The reaction O-H* + HfCl4 → O-HfCl3* + HCl at a full inhibitor layer of dichlorodimethylsilane (bound by SiMe2Cl2 + H* → SiC2H6Cl* + HCl; 2.8 per nm²) on a-SiO2 (4.1 OH/nm²) (surface cell area 1.45 nm²) was studied in rev-vdW-DF2//r2SCAN+rVV10 (remark: not checked against measurements; one patch of a glass that a learned potential made; the slab has a lower form), where its transition-state energy relative to the separated reactants equals 0.36 eV, its activation barrier from the adsorbed state equals 0.74 eV, its change in transition-state energy due to the inhibitor (inhibited − uninhibited, most favorable site on each) equals 0.83 eV, its reaction energy with the products still adsorbed, referenced to the separated reactants equals 0.01 eV and its reaction energy from the separated reactants to the separated products equals 0.40 eV.